With DFT (r2SCAN), we obtain for Au2Ca2Mg [C2/m] a gold 5d occupation number per atom of 9.8 and an occupied Au 5d band center relative to the Fermi level of -4.92 eV.
With DFT (r2SCAN), we obtain for TiFeC [P-62m] a titanium 3d occupation number per atom of 2.9, an occupied Ti 3d band center relative to the Fermi level of -3.08 eV, an iron 3d occupation number per atom of 6.8, an occupied Fe 3d band center relative to the Fermi level of -2.55 eV, a carbon 2p occupation number per atom of 3.5 and an occupied C 2p band center relative to the Fermi level of -4.67 eV.
Calculations on As4Hf2NiPd3Zr [Pm] with DFT (r2SCAN) yield a palladium 4d occupation number per atom of 9.2, an occupied Pd 4d band center relative to the Fermi level of -3.88 eV, an arsenic 4s occupation number per atom of 1.5, an occupied As 4s band center relative to the Fermi level of -12.12 eV, an arsenic 4p occupation number per atom of 3.7 and an occupied As 4p band center relative to the Fermi level of -4.25 eV.
With DFT (r2SCAN), we obtain for La4RuSi [C2/c] a silicon 3p occupation number per atom of 2.9 and an occupied Si 3p band center relative to the Fermi level of -1.80 eV.
With DFT (r2SCAN), we obtain for AcClO4Se [C2/m] an actinium 6d occupation number per atom of 1.0, a VBM-referenced center of mass of the occupied Ac 6d partial DOS of -3.13 eV, an actinium 5f occupation number per atom of 0.4, a VBM-referenced center of mass of the occupied Ac 5f partial DOS of -2.41 eV, a selenium 4p occupation number per atom of 1.4 and a VBM-referenced center of mass of the occupied Se 4p partial DOS of -6.09 eV.
With DFT (r2SCAN), we obtain for AuO6Sb2 [P2_1/c] a gold 5d occupation number per atom of 9.2, an occupied Au 5d band center relative to the Fermi level of -3.26 eV, an antimony 5s occupation number per atom of 0.7, an occupied Sb 5s band center relative to the Fermi level of -9.97 eV, an antimony 5p occupation number per atom of 1.1 and an occupied Sb 5p band center relative to the Fermi level of -6.59 eV.
Calculations on Ir2NiSc4Zn [R-3m] with DFT (r2SCAN) yield a zinc 3d occupation number per atom of 9.9 and an occupied Zn 3d band center relative to the Fermi level of -7.63 eV.
Calculations on Al3CoZr2 [R-3m] with DFT (r2SCAN) yield a zirconium 4d occupation number per atom of 3.1, an occupied Zr 4d band center relative to the Fermi level of -1.65 eV, a cobalt 3d occupation number per atom of 7.8, an occupied Co 3d band center relative to the Fermi level of -2.20 eV, an aluminum 3p occupation number per atom of 2.4 and an occupied Al 3p band center relative to the Fermi level of -3.15 eV.
Calculations on CuGe2MnY [I-4m2] with DFT (r2SCAN) yield a germanium 4s occupation number per atom of 1.4, an occupied Ge 4s band center relative to the Fermi level of -9.42 eV, a germanium 4p occupation number per atom of 3.3 and an occupied Ge 4p band center relative to the Fermi level of -3.48 eV.
With DFT (r2SCAN), we obtain for H3KO8Se2 [P2_1/c] a potassium 3p occupation number per atom of 6.0, a VBM-referenced center of mass of the occupied K 3p partial DOS of -10.11 eV, a hydrogen 1s occupation number per atom of 0.4, a VBM-referenced center of mass of the occupied H 1s partial DOS of -7.06 eV, a selenium 4p occupation number per atom of 1.5 and a VBM-referenced center of mass of the occupied Se 4p partial DOS of -5.26 eV.
Calculations on BeLuS3Tl [Cmcm] with DFT (r2SCAN) yield a thallium 6s occupation number per atom of 1.9, a VBM-referenced center of mass of the occupied Tl 6s partial DOS of -4.19 eV, a thallium 6p occupation number per atom of 0.8, a lutetium 5d occupation number per atom of 1.9, a lutetium 4f occupation number per atom of 14 and a VBM-referenced center of mass of the occupied Lu 4f partial DOS of -4.05 eV.
Calculations on AlGeRu2 [P4/mmm] with DFT (r2SCAN) yield a germanium 4p occupation number per atom of 2.5 and an occupied Ge 4p band center relative to the Fermi level of -4.63 eV.
With DFT (r2SCAN), we obtain for C3N2V8 [C2/m] a vanadium 3d occupation number per atom of 3.7, an occupied V 3d band center relative to the Fermi level of -2.63 eV, a carbon 2p occupation number per atom of 3.3, an occupied C 2p band center relative to the Fermi level of -4.75 eV, a nitrogen 2p occupation number per atom of 4.1 and an occupied N 2p band center relative to the Fermi level of -6.32 eV.
Calculations on Co13La6Sb [I4/mcm] with DFT (r2SCAN) yield a lanthanum 5d occupation number per atom of 2.4, an occupied La 5d band center relative to the Fermi level of -1.81 eV, a lanthanum 4f occupation number per atom of 0.2, an occupied La 4f band center relative to the Fermi level of -1.40 eV, a cobalt 3d occupation number per atom of 7.7 and an occupied Co 3d band center relative to the Fermi level of -2.63 eV.
Calculations on La2Pt3RuSi4 [P-4m2] with DFT (r2SCAN) yield a platinum 5d occupation number per atom of 8.9, an occupied Pt 5d band center relative to the Fermi level of -4.50 eV, a silicon 3p occupation number per atom of 2.8 and an occupied Si 3p band center relative to the Fermi level of -3.95 eV.
With DFT (r2SCAN), we obtain for orthorhombic CaO3Pb a lead 6s occupation number per atom of 0.9, a VBM-referenced center of mass of the occupied Pb 6s partial DOS of -6.68 eV, a lead 6p occupation number per atom of 0.9, a VBM-referenced center of mass of the occupied Pb 6p partial DOS of -2.95 eV, an oxygen 2p occupation number per atom of 5.1 and a VBM-referenced center of mass of the occupied O 2p partial DOS of -1.46 eV.
With DFT (r2SCAN), we obtain for B2CFe2La2 [C2/m] a lanthanum 5d occupation number per atom of 2.1, a lanthanum 4f occupation number per atom of 0.2, an occupied La 4f band center relative to the Fermi level of -2.02 eV, an iron 3d occupation number per atom of 6.7, an occupied Fe 3d band center relative to the Fermi level of -2.33 eV and a boron 2p occupation number per atom of 2.4.
Calculations on F2OSb4Sr8 [I4/mmm] with r²SCAN+rVV10 yield a fluorine 2p occupation number per atom of 5.8 and a VBM-referenced center of mass of the occupied F 2p partial DOS of -7.07 eV.
Calculations on AgRbS3 [C2/c] with r²SCAN+rVV10 yield a rubidium 4p occupation number per atom of 6.0, a VBM-referenced center of mass of the occupied Rb 4p partial DOS of -11.10 eV, a silver 4d occupation number per atom of 9.8, a VBM-referenced center of mass of the occupied Ag 4d partial DOS of -3.94 eV, a sulfur 3p occupation number per atom of 4.5 and a VBM-referenced center of mass of the occupied S 3p partial DOS of -3.42 eV.
With DFT (r2SCAN), we obtain for CaMg6Ni6 [Immm] a nickel 3d occupation number per atom of 9.1 and an occupied Ni 3d band center relative to the Fermi level of -1.52 eV.
With r²SCAN+rVV10, we obtain for C16H14N2O10 [P-1] a nitrogen 2p occupation number per atom of 3.1 and a VBM-referenced center of mass of the occupied N 2p partial DOS of -4.06 eV.
With DFT (r2SCAN), we obtain for CLu2Os2Si2 [C2/m] a lutetium 5d occupation number per atom of 2.2, an occupied Lu 5d band center relative to the Fermi level of -3.34 eV, a lutetium 4f occupation number per atom of 14, an occupied Lu 4f band center relative to the Fermi level of -5.03 eV, an osmium 5d occupation number per atom of 6.9 and an occupied Os 5d band center relative to the Fermi level of -3.68 eV.
Calculations on Sc4PtGeO [Cmcm] with DFT (r2SCAN) yield a scandium 3d occupation number per atom of 1.8, an occupied Sc 3d band center relative to the Fermi level of -2.34 eV, a platinum 5d occupation number per atom of 9.0, an occupied Pt 5d band center relative to the Fermi level of -3.61 eV, a germanium 4s occupation number per atom of 1.4 and an occupied Ge 4s band center relative to the Fermi level of -8.84 eV.
Calculations on CuFe3O16P4 [Pm] with r²SCAN+U yield an oxygen 2p occupation number per atom of 5.0 and a VBM-referenced center of mass of the occupied O 2p partial DOS of -2.94 eV.
Calculations on AgCuSe [Cm] with r²SCAN+rVV10 yield a silver 4d occupation number per atom of 9.8, a VBM-referenced center of mass of the occupied Ag 4d partial DOS of -4.61 eV, a copper 3d occupation number per atom of 9.7, a VBM-referenced center of mass of the occupied Cu 3d partial DOS of -2.58 eV, a selenium 4p occupation number per atom of 4.8 and a VBM-referenced center of mass of the occupied Se 4p partial DOS of -3.40 eV.
With DFT (r2SCAN), we obtain for Sc4Pd2CuAu [R-3m] a gold 5d occupation number per atom of 9.6 and an occupied Au 5d band center relative to the Fermi level of -5.50 eV.
Calculations on RbBiClF3 [C2/m] with DFT (r2SCAN) yield a chlorine 3p occupation number per atom of 5.6, a VBM-referenced center of mass of the occupied Cl 3p partial DOS of -0.74 eV, a fluorine 2p occupation number per atom of 5.7 and a VBM-referenced center of mass of the occupied F 2p partial DOS of -2.78 eV.
With DFT (r2SCAN), we obtain for CaCu3O4 [Pm-3n] a copper 3d occupation number per atom of 9.3, a VBM-referenced center of mass of the occupied Cu 3d partial DOS of -3.18 eV, an oxygen 2p occupation number per atom of 5.2 and a VBM-referenced center of mass of the occupied O 2p partial DOS of -3.98 eV.
Calculations on Ga5S21Y9 [R3] with DFT (r2SCAN) yield an yttrium 4d occupation number per atom of 1.7, a gallium 4s occupation number per atom of 0.9, a VBM-referenced center of mass of the occupied Ga 4s partial DOS of -7.55 eV, a gallium 4p occupation number per atom of 1.7, a sulfur 3p occupation number per atom of 4.7 and a VBM-referenced center of mass of the occupied S 3p partial DOS of -2.09 eV.
With DFT (r2SCAN), we obtain for RbLiSO3·2H2O [Cm] an oxygen 2p occupation number per atom of 5.0 and a VBM-referenced center of mass of the occupied O 2p partial DOS of -3.79 eV.
Calculations on AsLaSe [Cmce] with r²SCAN+rVV10 yield a lanthanum 5d occupation number per atom of 1.9, a lanthanum 4f occupation number per atom of 0.2, an occupied La 4f band center relative to the Fermi level of -1.58 eV, an arsenic 4s occupation number per atom of 1.7, an occupied As 4s band center relative to the Fermi level of -10.28 eV and an arsenic 4p occupation number per atom of 3.4.
Calculations on Y7Cu3Te12 [P1] with r²SCAN+rVV10 yield an yttrium 4d occupation number per atom of 1.9, a copper 3d occupation number per atom of 9.8, a VBM-referenced center of mass of the occupied Cu 3d partial DOS of -2.50 eV, a tellurium 5s occupation number per atom of 1.7, a VBM-referenced center of mass of the occupied Te 5s partial DOS of -11.02 eV and a tellurium 5p occupation number per atom of 4.6.